compound, space group, system, theory, remark, result, expt.
interstitial H near the Si3N4/GaN interfaces on both polar faces, -, "4.9 Å inside GaN from interface 2, where its N face (000-1) meets Si3N4, charge +1 geometry bonded to 1 N, charge -1 geometry bonded to 3 Ga", HISS, one site in one model; one charge is only metastable; the same calculation in HSE06 missed its lab check, (+1/0) charge transition level above the VBM of GaN 5.06 eV, -
TiBr(ad) → Ti(ad) + Br(ad) on the Al-terminated Al3Ti(110) slab pre-dosed with 5.7 Al(CH3) per nm², -, supercell area of 1.4 nm², harmonic transition-state theory on r²SCAN+rVV10//rev-vdW-DF2, "the same calculation in rev-vdW-DF2 missed its lab check on clean surfaces' barriers; the layer rearranges into a lower form than its reference; an adsorbed state may be short-lived; the layer has a lower arrangement that the search missed; the barrier may be too high, as the path starts above the reactants' lowest state; the saddle has no imaginary mode on a rigid slab; counts from the reactant's rearranged layer; the top may be too high, as its layer is in a higher form than the reactant's; the search may have missed a lower arrangement of the layer", base-10 logarithm of the per-site reverse rate constant in s⁻¹ at 300 °C and unit coverages 2.9, -
the transition state of the gas-phase abstraction AlH(CH3)2 + O → AlH(CH2)(CH3) + OH, -, triplet path, ωB97X-D3(BJ), -, net spin population (α − β) on the first reactant moiety 1.40, -
rutile GeO2, -, H on the O site, DD-RSH-CAM, a further charge may be stable; this method missed its lab check, lowest thermodynamically stable charge state 0.00 e, -
Pd, Fm-3m, I trapped at a vacancy, r²SCAN+rVV10 on rescaled r²SCAN geometries, "not checked against measurements; run without spin, though r2SCAN would give the crystal moments; the small cell strains the interstitial, raising its energy", log10 of the vacancy concentration per host atom required to trap 50% of the I at 100 °C -70.0; log10 of the vacancy concentration per host atom required to trap 50% of the I at 400 °C -38.9; log10 of the vacancy concentration per host atom required to trap 50% of the I at 800 °C -24.4, -
amorphous InZnO_x (In/Zn = 1/1), -, "In atom (bonded to 6 O at 2.08 to 2.27 Å), melt-quench model no. 7, without defects", r²SCAN, "such values missed their lab check, which had only other elements; a learned potential made the glass", C_Q(¹¹⁵In) -213 MHz; asymmetry parameter η of the electric field gradient tensor 0.31, -
zinc-blende ZnSe, F-43m, "Au on Zn's site, in its lowest form at each charge", DD-r²SCAN, not checked against measurements, "acceptor level (0/−) above Ev 0.87 eV; d(ET − EV)/dp, 0/-1 level 1 meV/GPa; linear pressure coefficient of E_CBM − ε(0/-1) 69 meV/GPa", "ZnSe (F-43m): defect level above the valence band 550 meV (for Au, acceptor, approximate value, unstrained ZnSe)"
the gas-phase ligand exchange BCl3 + Si(CH3)3(N(CH3)2) → BCl2N(CH3)2 + SiCl(CH3)3, -, -, CCSD(T)//ωB97X-D3(BJ), not checked against measurements, enthalpy change from reactants to products at 298 K -122.9 kJ mol⁻¹, -
amorphous In-Ga-Zn oxide (In:Ga:Zn = 1:3:2), -, "Ga atom (neighbours O at 1.80, 1.81, 1.85 and 1.91 Å; nearest metal Ga at 2.85 Å; 2.44 Å from the defect) at interstitial H (charge +1; as a hydroxyl; nearest metals Ga at 2.4 Å, Ga at 2.5 Å, Ga at 2.5 Å, Zn at 2.6 Å and In at 3.1 Å)", r²SCAN, such values missed their lab check; a learned potential made the glass, nuclear quadrupole coupling constant C_Q of ⁷¹Ga -22.6 MHz; asymmetry parameter η of the electric field gradient tensor 0.78, -
amorphous Y2Si2O7 with one added Co atom, -, EF halfway between the valence and conduction band edges, HSE06 on r²SCAN geometries, not checked against measurements; a learned potential made the glass, equilibrium charge state 2 e, -
Br-passivated 2×1 Si(100) surface with each dimer atom capped by a single Br, -, "one impact of a neutral 50 eV Ar atom, incident at 55° from the normal, on a line that passes 1.80 Å from Br 2.1 Å above the top and 1.84 Å from Br 2.1 Å above the top, slab at 0 K", r²SCAN molecular dynamics, "one trajectory, not a mean", "final kinetic energy of the remaining atoms after 698 fs 8.59 eV; change in potential energy ΔU at the end of the trajectory, t = 698 fs 7.69 eV; energy extracted by the damping forces emulating the rest of the solid over the whole 698 fs run 19.62 eV", -
gaseous Hf(NMe2)3(NEtMe), -, name: tris(dimethylamido)(ethylmethylamido)hafnium, binary-encounter-Bethe (BEB) theory on G0W0 levels//ωB97X-D3(BJ), not checked against measurements, "rate coefficient for ionization by electron impact (Maxwell–Boltzmann distribution, k_BT_e = 2 eV) 1.9e-15 m³/s; rate coefficient for ionization by electron impact (Maxwell–Boltzmann distribution, k_BT_e = 3 eV) 1.2e-14 m³/s; rate coefficient for ionization by electron impact (Maxwell–Boltzmann distribution, k_BT_e = 5 eV) 6.7e-14 m³/s; rate coefficient for ionization by electron impact (Maxwell–Boltzmann distribution, k_BT_e = 10 eV) 3.2e-13 m³/s", -
alpha-Al2O3, R-3c, "Ca on Al's site next to Hf on Al's site, in its lowest form at each charge", r²SCAN, not checked against measurements, "relaxation volume of the defect with charge 0 22.1 Å3; rate of change of formation energy with (001) in-plane biaxial tensile strain at charge 0 -669 meV/%; ∂E_form/∂ε for [100] uniaxial loading with free lateral relaxation, tensile strain positive, charge 0 -236 meV/%", -
amorphous indium gallium zinc oxide with an atomic ratio of In:Ga:Zn = 2:1:3, -, "Zn atom (bonded to 5 O at 1.94 to 2.50 Å), melt-quench model no. 4, without defects", HSE06 on r²SCAN geometries, "such values missed their lab check; a learned potential made the glass; the sign means little, as η is near 1", nuclear quadrupole coupling constant C_Q of ⁶⁷Zn 18.4 MHz, -
zinc-blende Si0.5Ge0.5, -, "defect pair of a vacant Si site and P on the Ge site, an ordered alloy, charge +1, C3v symmetry, atom: the defect's P, with 3 Si as neighbours", r²SCAN, -, "ωE (stiffest axis, all other atoms clamped) 329 cm-1; Einstein wavenumber along the intermediate principal axis (all other atoms fixed) 328 cm-1; Einstein-oscillator wavenumber ν̃_E for one atom vibrating along its axis of smallest force constant in an otherwise rigid lattice 212 cm-1", -
H3O⁺-assisted acid hydrolysis of the Ge-Ge σ bond in GeH2(OH)-GeH3 in water (cluster model of germanium), -, "with 3 extra water molecules treated explicitly, 1 mol L⁻¹ etchant, direct pathway involving no adduct", LC-ωPBE-D3(BJ)/SMD//B3LYP-D4, "this method missed its lab check; the change with temperature is unreliable; probably too high, as the hydronium must stay beside the bond; ωB97M-V's barriers for Ge and SiGe are far above those from measured etch rates", decadic logarithm of the Eyring–Polanyi rate per bond in s⁻¹ at 80 °C with etchant at 1 mol dm⁻³ -17.5; decadic logarithm of the Eyring–Polanyi rate per bond in s⁻¹ at 160 °C with etchant at 1 mol dm⁻³ -13.6, -
reaction Si2H6* → SiH3SiH2* + H* on Si-terminated PtSi(011) (axes b < a < c) precovered with 3.8 CH3 per nm², -, supercell area of 1.58 nm², optB88-vdW//rev-vdW-DF2, the same calculation in rev-vdW-DF2 missed its lab check on clean surfaces' barriers, "forward activation barrier from the adsorbed reactant 0.36 eV; activation energy of the reverse reaction from the separately adsorbed products 1.58 eV; change in apparent activation energy relative to the clean surface, both measured from the gas phase -0.07 eV", -
clean Ru(0001), -, "band of the Ru-C stretch of C bonded to O and Ru (one mode per cell) at the reacting site after the step Ni(CO)4 → Ni(CO)3* + CO*, 1.0 nm² surface cell", PBEsol, the product may have lower forms, mean bond distance of the stretching bonds 1.881 Å, -
amorphous InZnO_x (In/Zn = 1/5), -, "O atom (neighbours Zn at 1.95 Å (which has 4 O), Zn at 1.95 Å (4 O), Zn at 2.03 Å (5 O), Zn at 2.29 Å (4 O); 3.33 Å from the defect) at an O vacancy holding one H (charge +1; as H on metal; the missing O was bonded to 1 In and 3 Zn; nearest metals Zn at 2.1 Å, Zn at 2.2 Å, Zn at 2.4 Å, In at 2.4 Å and Zn at 3.1 Å)", r²SCAN, "not checked against measurements; a learned potential made the glass; without the cell's charged background, about 0.2 eV higher per unit of positive charge; with the core hole its sign may differ", "initial-state O 1s core-level binding energy shift relative to the O average in the defect-free film 0.14 eV; initial-state contribution to the O 1s binding energy shift, referenced to the same atom with no defect present 0.82 eV", -
reaction Rh(EtCp)(cod)* + O* → Rh(cyclo[C(CHCH3)CHCHCHCH])(cod)* + OH* on Rh(211) precovered with 7.9 O per nm², -, "1.78 nm² cell, cod: 1,5-cyclooctadiene", harmonic transition-state theory on RPBE//rev-vdW-DF2, "the layer rearranges into a higher form than its reference, and a lower one may exist; may be too fast, as any rise to the separated fragments isn't counted", "log10(kf/s⁻¹) at 200 °C, per site at unit coverages -14.1; log10(kf/s⁻¹) at 300 °C, per site at unit coverages -9.6; log10(kf/s⁻¹) at 400 °C, per site at unit coverages -6.3", -
GaP, "F-43m, no. 216", "cleavage along the (111) plane, fracture surfaces ending in Ga and P layers respectively, originally 2.36 Å apart", HSE06 on r²SCAN geometries, not checked against measurements; may depend on the slab's thickness, work of cleavage into two relaxed (1×1) surfaces 3.35 J/m2, -
amorphous GaZnO_x (Ga/Zn = 5/1), -, "O atom (bonded to 3 Ga; 3.39 Å from the defect) at interstitial H (charge +1; as a hydroxyl; nearest metals Ga at 2.4 Å, Zn at 2.5 Å, Ga at 3.0 Å, Ga at 3.1 Å and Ga at 3.2 Å)", HSE06 on r²SCAN geometries, such values missed their lab check; a learned potential made the glass, NQCC C_Q for ¹⁷O 5.98 MHz, -
zinc-blende InAs, "F-43m, no. 216", "Cd on the In site, [defect] = 1×10²⁰ cm⁻³, q = -1, ignoring scattering from mobile carriers", HSE06 (partly with r²SCAN force constants) + T-matrix and Boltzmann transport, the same calculation in r2SCAN missed its lab check on dopants that give free carriers; the defect's scattering is probably a little low, phonon thermal conductivity at 300 K with defect-induced force-constant changes but no mass difference 22.4 W/(m K), -
hydroxylated monoclinic ZrO2(-111) surface (4.5 bridging OH/nm²), -, "surface Zr atom (bonded to 6 O, and to O of the adsorbate; 1.5 Å below the adsorbate-free surface's top heavy atom) beside intact adsorbed EtCOOH, surface coverage 0.75 nm⁻²", r²SCAN ΔSCF on r²SCAN+rVV10 geometries, "its lab check passed, but had no case like this; at best metastable, as a reacted form is lower; a bond of the surface opens; less sure for a transition metal in a compound", Zr 3d5/2 CLS relative to the substrate component 0.10 eV; initial-state term of ΔEB(Zr 3d5/2) relative to the substrate line 0.01 eV; final-state component of the Zr 3d5/2 CLS (referenced to the substrate line) 0.09 eV, -
free-standing (001) slab of antipolar orthorhombic (Pbca) ZrO2 with 6 cation layers, -, "(hkl) on the 10.1 × 5.3 × 5.1 Å cell, no adsorbates, 1 Si replacing Zr per 53 Å² in-plane cell, dopants in the mid-film layers", r²SCAN+rVV10, not checked against measurements; the k-mesh can miss a band edge, ionization energy of the surface with the higher vacuum level 6.90 eV; ionisation energy on the lower-vacuum-level side 6.65 eV; higher-vacuum-level-side electron affinity 3.14 eV; electron affinity Eea of the termination with the lower vacuum energy 2.88 eV; theoretical band gap (counting any surface states) 3.8 eV, -
AlMe2(OiPr) adsorbed on bare Cu(100), -, "coverage 0.99 per nm², intact", r²SCAN+rVV10, -, "deformation energy of the surface 0.12 eV; adsorbate strain energy (distortion/interaction analysis) 1.05 eV; interaction energy between the distorted adsorbate and distorted surface -3.00 eV; E_ads,nl (nonlocal dispersion part of the adsorption energy) -0.67 eV", -
zb-ZnS:Cd with Cd on 50% of cation sites, -, "fully relaxed, single Zn24Cd24S48 SQS", PBEsol, the same calculation in HSE06 missed its lab check, theoretical band gap (counting any defect levels) 1.4 eV, -
wet-etch reaction in which aqueous OH⁻ breaks the Si-Si bond of silicon modeled as a Si(SiH3)F2-SiH3 cluster, -, "2 extra explicit H2O, [etchant] = 1 M, associative pathway", ωB97M-V/SMD//B3LYP-D4, this method missed its lab check; the change with temperature is unreliable, activation free energy at 80 °C (largest rise from the reactants or any earlier minimum) 43.9 kJ mol⁻¹; decadic logarithm of the Eyring–Polanyi rate per bond in s⁻¹ at 80 °C with etchant at 1 mol dm⁻³ 6.4, -
amorphous InGaZnO4 with 6.9 OH per nm², -, "band of the bend of OH bonded to In and Zn (the higher in wavenumber of 2 such; one mode per cell) at the reacting site before the step O-H* + AlMe3 → O-AlMe2* + CH4, 1.2 nm² cell", PBEsol, "such values missed their lab check in r2SCAN+rVV10; one small patch, and a learned potential made the glass", harmonic vibrational wavenumber ν̃ 893 cm-1, -
otherwise H-covered Ge(111), -, "reaction I* + H* → HI(g) (recombinative desorption) at two neighbouring top atoms (Ge-I and Ge-H), 1.25 nm² cell", HSE06-D3(BJ)//r²SCAN+rVV10, not checked against measurements, energy of reaction to the separated products 2.86 eV, -
clean Ir(111), -, "band of the antisymmetric deformation of CH3 bonded to Ir (mixed with the umbrella of CH3 bonded to N; antisymmetric deformation of CH3 bonded to Si; 2 modes per cell) at the reacting site after the step SiMe3* → SiMe2* + Me* (earlier: SiMe3(NMe2) dissociates at its bond to NMe2), 1.0 nm² surface cell", rev-vdW-DF2, such values missed their lab check in r2SCAN+rVV10; the product may have lower forms, intensity-weighted band center in the harmonic approximation 1390 cm-1, -
the gas-phase ligand exchange VCl4 + Al(N(CH3)2)3 → V(N(CH3)2)Cl3 + Al(N(CH3)2)2Cl, -, -, collision theory for hard spheres 5 Å across, "not checked against measurements; no saddle was found, and the real rate may be far lower; the pair may be trapped as a complex", "upper limit to log₁₀ k at 100 °C (high-pressure limit, k in cm³ molecule⁻¹ s⁻¹) -9.6; upper limit to log₁₀ k at 200 °C (high-pressure limit, k in cm³ molecule⁻¹ s⁻¹) -9.6; upper limit to log₁₀ k at 300 °C (high-pressure limit, k in cm³ molecule⁻¹ s⁻¹) -9.5; upper limit to log₁₀ k at 400 °C (high-pressure limit, k in cm³ molecule⁻¹ s⁻¹) -9.5", -